DFT results

* ordered Hf0.5Zr0.5O2 (No. 4), point defect Bi_Zr, ordered alloy: r2SCAN with HSE06 band edges (remark: such peaks were too low in GaN; this method missed its lab check on levels) emission peak energy for radiative electron capture in charge state +1 2.79 eV
* amorphous Al2O3 film on amorphous SiO2, Al atom (bonded to 4 O at 1.70 to 1.93 Å; 2.6 Å from the defect's centre; 3.0 Å into the amorphous Al2O3 from the interface) at an O vacancy (charge +2; 0.6 Å into the amorphous Al2O3 from the interface) in a stack: PBEsol ΔSCF on HSE06 geometries (remark: atoms' shifts narrowly missed their lab check; one small model of the interface; the frozen core made Al's shifts 12% off in test molecules) Al 2p core-level shift with respect to the mean binding energy in the interior of a-Al2O3 without the defect 1.31 eV, Al 2p core-level shift in the initial-state approximation, relative to the average for atoms inside the amorphous Al2O3 in the absence of the defect 1.23 eV, screening contribution to the Al 2p binding-energy shift with respect to the average inside the a-Al2O3 without the defect 0.08 eV
* amorphous In2O3, reaction In-O + HF → In-F + H-O of one molecule with one In-O bond, at one 2.08 Å bond picked for a low transition state, with the attacked In bonded to 5 O, and the leaving O to 3 In at angles of 118° and 119° to the bond: r2SCAN+rVV10 (remark: this method missed its lab check on reaction energies; a learned potential made the glass; other bonds change too; the search is unsure in glasses with a metal; the molecule falls apart with no barrier; the attacked bond doesn't fully break; the energy may include a settling of the glass) reaction energy relative to the gas-phase molecule and the pristine glass (negative = exothermic) -1.07 eV
* Lu5Ge3C (No. 193), after r2SCAN structural relaxation: PBEsol ballistic-limit conductance per cross-sectional area, current crossing the (0001) plane 0.432 ×10¹⁵ S/m², ballistic-limit conductance per cross-sectional area, current crossing the (10-10) plane 0.199 ×10¹⁵ S/m², ballistic-limit conductance per cross-sectional area, current crossing the (11-20) plane 0.198 ×10¹⁵ S/m², ballistic-limit conductance per cross-sectional area, current crossing the (10-11) plane 0.361 ×10¹⁵ S/m²
* adsorbed layer of O atoms on Pt(111), A = 1.29 nm²: rev-vdW-DF2 (remark: the surface itself rearranges; at best metastable in rev-vdW-DF2) work function Φ at 11.7 nm⁻² 6.69 eV, Δq_Bader per adsorbate (mean, negative for electron gain) at 11.7 nm⁻² -0.66 e
* 2×1-reconstructed clean Si(001), reaction GeH4(g) → GeH3* + H* (dissociative adsorption) at the two atoms of one dimer (bare Si and bare Si), surface supercell of 2.36 nm²: r2SCAN+rVV10 (remark: this method missed its lab check on barriers) E_a (relative to the adsorbed state) 0.32 eV, TS energy vs. separated reactants -0.13 eV, activation energy of the reverse reaction 2.23 eV
* Se-site-doped 2H-MoSe2 (P63/mmc) with an atomic ratio P/(Se + P) of 2.08% (6.7×10²⁰ cm⁻³), bulk layered structure, periodically repeated neutral impurities, r2SCAN+rVV10 lattice of the pure host, spin-orbit coupling not included: LAK on r2SCAN+rVV10 geometries (remark: not checked against measurements) energy of the VBM above the Fermi level for the undoped host at the same hole concentration, assuming rigid bands 0.292 eV, g(E_F) of the undoped host in the rigid-band model at equal hole concentration 3.9e+21 per eV per cm³
* titanium at the Σ13 (31-40)[0001] symmetric tilt boundary of hexagonal close-packed Ru, substitutional at a Ru site 2.2 Å from the GB plane, one solute per 0.83 nm²: r2SCAN (remark: this method missed its lab check) energy of the segregated solute minus that of the solute on a substitutional site in bulk Ru -0.37 eV
* reaction Rh(CH2CHCHCH2)Cp(g) + 19/2 O2(g) → Rh(s) + 9 CO2(g) + 9/2 H2(g) + H2O(g): ωB97M(2) with measured sublimation enthalpies (remark: the same calculation in ωB97M-V missed its lab check) ΔH_r at 298 K -40.87 eV
* Cu_1 on monolayer MoS2: transition-state theory on HSE06//r2SCAN+rVV10 with r2SCAN+rVV10's prefactor (remark: the same calculation in r2SCAN+rVV10 missed its lab check on barriers) per-path rate constant for hopping in the lowest-barrier direction at 25 °C 4.6e+08 s⁻¹, per-path rate constant for hopping in the lowest-barrier direction at 100 °C 2.9e+09 s⁻¹, per-path rate constant for hopping in the lowest-barrier direction at 250 °C 2.4e+10 s⁻¹, per-path rate constant for hopping in the lowest-barrier direction at 400 °C 7.6e+10 s⁻¹
* gas-phase reaction Zr(nBu)Cl3 → ZrCl3 + nBu: r2SCAN-D4//PBE0-D3(BJ) (remark: not checked against measurements) ΔH_diss(298 K) of the bond 265.1 kJ mol⁻¹
* V_N defect in the interface region of Si4O5N2 on Si(001), d = 2.1 Å from interface 1 into a-Si4O5N2, local coordination 3 × Si: HSE06 (remark: one site in one model; shallow levels aren't counted; the defect moves or rebonds away from this site; includes a wider rearrangement of the stack) stable defect charge at E_F − E_V = 0, with E_V that of Si 1 e, q(E_F = E_C), Si -1 e
* a-In-Ga-O (cation ratio In:Ga = 1:5), Ga atom (bonded to 4 O; 3.47 Å from the defect) at an O vacancy (charge 0; the missing O was bonded to 3 Ga; nearest metals Ga at 1.5 Å, Ga at 1.6 Å, Ga at 2.2 Å, Ga at 3.5 Å and Ga at 3.9 Å): HSE06 on r2SCAN geometries (remark: such values missed their lab check; a learned potential made the glass; the sign means little, as η is near 1) nuclear quadrupole coupling constant C_Q of ⁷¹Ga -20.4 MHz
* amorphous indium gallium zinc oxide with an atomic ratio of In:Ga:Zn = 1:4:1, O atom (bonded to 1 In, 1 Ga and 1 Zn; 3.62 Å from the defect) at an O vacancy (charge +2; the missing O was bonded to 1 In and 2 Ga; nearest metals Ga at 2.6 Å, In at 2.7 Å, Ga at 3.1 Å, Ga at 3.3 Å and Zn at 3.4 Å): HSE06 on r2SCAN geometries (remark: such values missed their lab check; a learned potential made the glass; includes a lasting rearrangement of the glass) nuclear quadrupole coupling constant C_Q of ¹⁷O 4.79 MHz
* rutile TiO2 with 4 Sc for Ti and 4 Sb for Ti in 8 formula units, lowest arrangement found, stress-free, space group Cmmm, the ideal rutile cell's axes a ≤ b, single domain at 0 K and fixed strain: r2SCAN+rVV10 with PBEsol's Born charges and ε∞ (remark: this method missed its lab check; undoped rutile TiO2 comes out much too soft) dielectric constant along c between fields of ±1 MV/cm 14.6, ΔP_c at 1 MV/cm 1.21 μC/cm2, energy-storage density W at E = 1 MV/cm (E ∥ c) 0.61 J/cm³
* exchange reaction MoI4(g) + AlH3(g) → MoHI3(g) + AlH2I(g): ωB97M-V//ωB97X-D3(BJ) (remark: not checked against measurements) H(products) − H(reactants) at 298 K -31.8 kJ mol⁻¹, Gibbs free energy of reaction at 100 °C and 1 bar -47.0 kJ mol⁻¹, Gibbs free energy of reaction at 200 °C and 1 bar -51.9 kJ mol⁻¹, Gibbs free energy of reaction at 300 °C and 1 bar -57.0 kJ mol⁻¹, Gibbs free energy of reaction at 400 °C and 1 bar -62.2 kJ mol⁻¹